| compound | symmetry | case | functional | mean radial displacement of the defect's first coordination shell (positive outward) [angstrom] | largest displacement of a host atom [angstrom] |
|---|---|---|---|---|---|
| trigonal PtZrSe2Te2 | P-3m1, #164 | neutral point defect Se_Te, 24-atom cell | r2SCAN+rVV10 | -0.033 | 0.101 |
| trigonal intermetallic Zr3PtNi2Zn3 | P31m, #157 | neutral point defect Zn_Ni, 27-atom cell | r2SCAN | 0.063 | 0.104 |
| MgTaRh2 | I4/mmm | neutral Mg vacancy, 32-atom cell | r2SCAN | -0.035 | 0.107 |
| tetragonal MoRb2Br5I | I4mm, #107 | neutral point defect V_Mo, 36-atom cell | r2SCAN | -0.214 | 2.220 |
| triclinic AlIn5P3As3 | P1, #1 | neutral point defect V_In (site 3 of 5), 24-atom cell | r2SCAN | -0.215 | 0.301 |
| AgCuAsO4 | I-4 | neutral Ag-on-Cu antisite, 28-atom cell | r2SCAN | 0.200 | 0.217 |
| LuFe4B | P6/mmm | neutral Lu-on-Fe antisite (12-fold site), 36-atom cell | r2SCAN | 0.112 | 0.252 |
| cubic Ba4ScNb3O12 (barium scandium niobium oxide) | Im-3m, #229 | neutral point defect V_Nb, 40-atom cell | r2SCAN | 0.166 | 0.226 |
| L13 CuPt3 | - | neutral point defect Pt_Cu, 32-atom cell | r2SCAN | 0.029 | 0.043 |
| ZnTi3C2 MAX phase | - | neutral point defect V_C, 48-atom cell | r2SCAN | 0.063 | 0.067 |
| hexagonal Mg2RhSi (magnesium rhodium silicide) | P63/mmc, #194 | neutral point defect V_Si, 32-atom cell | r2SCAN | 0.132 | 0.178 |
| trigonal Ca3Cu2Mn2Sb4 (calcium copper manganese antimonide) | P-3m1, #164 | neutral point defect V_Sb (3-fold site), 33-atom cell | PBEsol | -0.104 | 0.104 |
| 2H delafossite GaCuO2 | - | neutral point defect Ga_Cu, 32-atom cell | r2SCAN | 0.083 | 0.088 |
| rhombohedral ordered CdS0.8Se0.2 | R-3m, #166 | neutral point defect V_Cd (site 1 of 3), 30-atom cell | r2SCAN | 0.132 | 0.138 |
| cubic Mg2Pt6B (magnesium platinum boride) | Fm-3m, #225 | neutral point defect Mg_Pt, 36-atom cell | r2SCAN | 0.185 | 0.185 |
| rhombohedral Mo2SSe2Te | R3m, #160 | neutral point defect V_Te, 24-atom cell | r2SCAN+rVV10 | -0.077 | 0.099 |
| monoclinic Pb4S2SeTe | Pm, #6 | neutral point defect V_S (site 1 of 2), 32-atom cell | r2SCAN+rVV10 | -0.049 | 0.308 |
| CdZnO2 | I-42d | neutral Zn vacancy, 32-atom cell | r2SCAN | 0.236 | 0.240 |
| monoclinic Li2TaO3 (lithium tantalum oxide) | C2/m, #12 | neutral point defect V_Li (site 3 of 3), 36-atom cell | r2SCAN | 0.072 | 0.145 |
| TiMn4Sn | F-43m | neutral Ti vacancy, 24-atom cell | PBEsol | -0.010 | 0.148 |
| tetragonal LiZn2GaO4 (lithium zinc gallium oxide) | I-42m, #121 | neutral point defect Li_Zn, 32-atom cell | r2SCAN | 0.009 | 0.042 |
| tetragonal intermetallic SrIr2In2 | P4/nmm, #129 | neutral point defect In_Ir (4-fold site), 30-atom cell | r2SCAN | 0.163 | 0.284 |
| rhombohedral Ba2BiNbO6 (barium bismuth niobium oxide) | R3, #146 | neutral point defect V_Ba (site 2 of 2), 30-atom cell | r2SCAN | 0.226 | 0.656 |
| cubic TiRuCoGe (titanium ruthenium cobalt germanide) | F-43m, #216 | neutral point defect Ge_Co, 32-atom cell | r2SCAN | 0.075 | 0.116 |